HSE06 predicts that a pair made of a substitutional tungsten impurity at the hafnium site and an oxygen interstitial in baddeleyite-type HfO2 (charge +1, spin 1/2, about C1 symmetry, nucleus: O with 1 O at 2.03 Å and 3 Hf at 2.09 to 2.19 Å, 2.03 Å from the atom with the most spin) (remark: this charge is never the stable one) has a ¹⁷O principal hyperfine coupling constant (smallest in magnitude) of 17.0 MHz, a principal component of A(¹⁷O) with the second-largest magnitude of 17.8 MHz, a largest-magnitude principal value of the ¹⁷O hyperfine tensor of -185 MHz and a core contribution to the ¹⁷O Fermi contact term of 58.8 MHz.
RPBE//rev-vdW-DF2 predicts that CH3CH2I* dissociation to CH2CH2I* + H* on I/Ru(0001) with 4.9 I atoms/nm² (surface cell area 1.02 nm²) has an Ea,app (from the gas-phase reactant) of 2.05 eV.
r2SCAN+rVV10 gives Ge dangling-bond defect of the Ge_2O≡Ge type near the interface of GeO2 on Ge(001) (0.9 Å into the Ge from interface 1, total charge 0, reaction: among the atoms of Ge-Cl + H2O, a step that breaks Ge-Cl and O-H and forms Ge-O, Ge-Cl, Ge-O and O-H) (remark: one path at one site in one model; a more direct path may be much lower; may include a change elsewhere in the stack; more than one step, with one saddle converged; not checked against measurements) an energy of the activated complex (ref. charge-neutral passivated site alone and free H2O) of 0.09 eV.
LAK on r2SCAN geometries gives an O atom (bonded to 1 In, 1 Ga and 1 Zn; 2.64 Å from the defect) at interstitial H (charge -1; as H on metal; nearest metals Ga at 1.6 Å, Ga at 1.8 Å, Zn at 2.8 Å, Ga at 3.1 Å and In at 3.2 Å) in amorphous In-Ga-Zn oxide (In:Ga:Zn = 1:4:1) (remark: such values missed their lab check; a learned potential made the glass; usually not the lowest form at this charge; the sign means little, as η is near 1) an oxygen-17 quadrupolar coupling C_Q of 4.84 MHz.
optB88-vdW on rev-vdW-DF2 geometries gives an ordered monolayer of the thiol C8H18S (R-SH → RS* + ½ H2, R = octyl) on bare WC(0001), ending in W (2-molecule cell, 5.47 molecules/nm²) (remark: not checked against measurements) a SAM formation energy per molecule vs the unfunctionalized surface and gas-phase precursor (negative if exothermic) of -2.99 eV.
r2SCAN with a full core hole gives an O atom (neighbours Ga at 1.82 Å (which has 4 O), Ga at 1.84 Å (5 O), In at 2.14 Å (6 O)) in a-InGaO (In:Ga = 3:1) (quenched sample no. 7, free of defects, convolved with a 1 eV broadening function, energies calibrated on the observed peak of ZnO) (remark: not checked against measurements; a learned potential made the glass) an O K-edge absorption intensity at the top of peak 1 of 2 (as a cross section) of 1.34 Mb and an O K-edge XAS peak cross-section (peak 2 of 2) of 0.68 Mb.
PBE0-D3(BJ)/SMD//B3LYP-D4 predicts that the reaction of aqueous HF2⁻ with SiH(NH2)2-H (H-rich nitride or polysilazane cluster) that breaks the Si-H bond (3 extra explicit H2O, [etchant] = 1 M, second alternative to the lowest path found, associative) (remark: this method missed its lab check) has a Gibbs energy of activation at 25 °C taken as the largest increase from the reactants or any preceding minimum of 96.8 kJ mol⁻¹.
HSE06 at r2SCAN's lattice gives a pair made of an oxygen vacancy defect and a hydrogen interstitial in alpha-quartz GeO2 (charge -1, C2 symmetry, local vibrational mode: the highest of 4, mainly a stretch of O-H) (remark: the structure may be metastable in r2SCAN) a harmonic frequency of 3762 1/cm.
ωB97M-V//r2SCAN+rVV10 predicts that the reaction Cu* + Cl* + N2H4(g) → Cu vacancy + CuCl(N2H4)(g) at a top Cu atom (originally bonded to 3 Cl) on CuCl(110) surface (1.60 nm² surface cell) (remark: not checked against measurements; the whole slab distorted, so it may not be the real surface) has an overall reaction energy, normalised to the number of atoms removed of 1.02 eV.
r2SCAN+rVV10 gives a free-standing (010) film of 2 cation layers cut from polar orthorhombic (Pca21) ZrO2 (polar axis c, bare) (remark: not checked against measurements; it may have no barrier to the lower form; only metastable) an average bond length of 4-fold coordinated surface O of 2.20 Å and an avg. Bader charge of surface O (CN = 4) of -1.35 e.
rev-vdW-DF2 predicts that the band of the rock of CH3 bonded to O (6 modes per cell) at the reacting site after the step O-H* + Si(nPr)(OMe)3 → O-Si(OMe)3* + C3H8 on amorphous SiO2 with 4.1 OH per nm² (1.5 nm² cell) (remark: not checked against measurements; one small patch, and a learned potential made the glass; the product may have lower forms) has a per-cell infrared absorption intensity for light polarized normal to the surface of 19 km/mol.
HSE06 on r2SCAN geometries predicts that a Zn atom (bonded to 4 O; 3.99 Å from the defect) at interstitial H (charge -1; as a hydroxyl; nearest metals Zn at 2.4 Å, Zn at 2.5 Å, Ga at 2.9 Å, Ga at 3.2 Å and In at 3.3 Å) in amorphous In-Ga-Zn-O (In:Ga:Zn = 3:1:2) (remark: such values missed their lab check; a learned potential made the glass; it may ionize in a larger cell; metals trap two of the electrons, and in HSE06 such forms are almost never as stable as charge +1; includes a lasting rearrangement of the glass; the sign means little, as η is near 1) has a ⁶⁷Zn quadrupole coupling constant (C_Q) of -19.2 MHz.
r2SCAN gives an O atom (bonded to 2 Ga and 1 Zn; 3.39 Å from the defect) at an O vacancy (charge +2; the missing O was bonded to 2 Ga and 1 Zn; nearest metals Ga at 2.7 Å, Ga at 3.2 Å, Ga at 3.3 Å, Zn at 3.4 Å and Ga at 3.5 Å) in amorphous Ga-Zn oxide (Ga:Zn = 1:1) (remark: not checked against measurements; a learned potential made the glass; includes a lasting rearrangement of the glass; without the cell's charged background, about 0.2 eV higher per unit of positive charge; with the core hole its sign may differ) an O 1s XPS binding energy shift (initial-state approximation) referenced to the mean of all O sites in the defect-free film of -0.40 eV and a change in the atom's initial-state O 1s binding energy on introducing the defect of -0.12 eV.
ωB97M-V/SMD//B3LYP-D4 with no outer waters and a literature proton hydration energy predicts that the acid dissociation [Ag(C2H3O2)(H2O)2] ⇌ [Ag(C2H3O2)(OH)]⁻ + H2O + H⁺ in aqueous solution (ligand, in any protonation state: acetate) (remark: this method missed its lab check; the method's mean absolute error on like measurements is 4.1 log units) has a pK_a at 25 °C of 9.6 and a standard molar Gibbs energy of reaction at 25 °C of 54.6 kJ mol⁻¹.
HISS predicts that a substitutional nickel impurity at the tin site in rutile SnO2 (total spin moment of 1 μB in the +1 charge state and 0 μB in the 0 charge state) has a mass-weighted displacement ΔQ between charge states +1 and 0 of 2.99 amu^½ Å and a maximum displacement of any atom between the q = +1 and q = 0 geometries of 0.15 Å.
RPBE//rev-vdW-DF2 predicts that HCHO(ads) → CH2(ads) + O(ads) on MeCp-covered Rh(111) (1.9 MeCp/nm²) (surface cell area 1.57 nm²) (remark: the clean surface's cell may differ in width) has a change in apparent activation energy relative to the clean surface, both measured from the gas phase of -0.01 eV.